Relaxed structures from a DFT study of the reaction NiCp(NO)* → Ni(Cp)* + NO* on Ni-terminated δ-Ni2Si(100) (axes b < a < c) precovered with 5.7 CH3 per nm²

They can include metastable forms and reference structures, such as a clean host or a free molecule. Learned potentials proposed many of the starting structures, and made any amorphous part.

A slab (C6H18Ni48Si24), relaxed in rev-vdW-DF2 with the first 32 atoms held:
96
Lattice="10.2355 0 0 -0.551 10.2207 0 0 0 25" pbc="T T F"
Ni 0.311 1.679 6
Ni 7.85 4.234 6
Ni 5.154 6.789 6
Ni 2.457 9.344 6
Ni 4.737 0.949 6.646
Ni 2.041 3.504 6.646
Ni 9.58 6.059 6.646
Ni 6.883 8.614 6.646
Si 9.008 0.055 6.872
Si 6.311 2.61 6.872
Si 3.615 5.165 6.872
Si 0.918 7.72 6.872
Si 2.542 1.332 7.232
Si -0.155 3.887 7.232
Si 7.384 6.443 7.232
Si 4.687 8.998 7.232
Ni 8.507 2.226 7.459
Ni 5.81 4.782 7.459
Ni 3.114 7.337 7.459
Ni 0.417 9.892 7.459
Ni 6.777 0.401 8.104
Ni 4.081 2.956 8.104
Ni 1.384 5.511 8.104
Ni 8.923 8.067 8.104
Ni 0.762 2.154 8.508
Ni 8.3 4.709 8.508
Ni 5.604 7.264 8.508
Ni 2.907 9.819 8.508
Ni 9.268 0.329 9.154
Ni 6.571 2.884 9.154
Ni 3.874 5.439 9.154
Ni 1.178 7.994 9.154
Si 4.992 1.214 9.366
Si 2.293 3.77 9.357
Si 9.83 6.328 9.366
Si 7.135 8.881 9.377
Si 8.74 2.47 9.79
Si 6.049 5.033 9.789
Si 3.352 7.589 9.789
Si 0.648 10.137 9.79
Ni 2.779 1.582 9.956
Ni 0.082 4.138 9.957
Ni 7.621 6.693 9.984
Ni 4.924 9.248 9.984
Ni 4.511 3.418 10.532
Ni 1.822 5.966 10.533
Ni 7.2 0.84 10.565
Ni 9.339 8.512 10.566
Ni 0.365 1.735 10.975
Ni 7.904 4.283 10.986
Ni 5.207 6.844 10.99
Ni 2.502 9.4 10.986
Ni 4.704 0.895 11.619
Ni 1.997 3.458 11.614
Ni 9.527 6.025 11.62
Ni 6.849 8.579 11.634
Si 6.256 2.54 12.109
Si 3.548 5.093 12.13
Si 0.851 7.66 12.112
Ni 8.499 2.202 12.233
Ni 5.789 4.755 12.242
Ni 3.09 7.314 12.241
Ni 0.393 9.882 12.234
Si 8.384 10.198 12.156
Si 2.545 1.338 12.374
Si -0.15 3.893 12.376
Si 7.383 6.456 12.415
Si 4.701 8.999 12.415
Ni 4.091 2.962 12.852
Ni 1.391 5.522 12.852
Ni 6.772 0.436 12.968
Ni 8.955 8.066 12.97
C 1.898 0.637 14.077
H 8.644 2.388 14.119
C 9.421 3.206 14.077
H 5.904 4.901 14.111
C 6.684 5.72 14.076
H 3.242 7.426 14.111
C 4.005 8.261 14.076
H 0.584 10.028 14.121
H 2.771 0.257 14.623
H 1.453 1.475 14.628
H 0.049 2.816 14.631
H 8.981 4.052 14.621
H 7.541 5.323 14.633
H 6.245 6.557 14.633
H 4.868 7.88 14.636
H 3.549 9.09 14.63
C 6.598 0.473 14.909
C 8.978 7.908 14.914
H 5.556 0.632 15.223
H 9.236 6.887 15.232
H 7.224 1.279 15.324
H 7.975 8.171 15.285
H 9.715 8.61 15.335
H 6.405 9.725 15.29
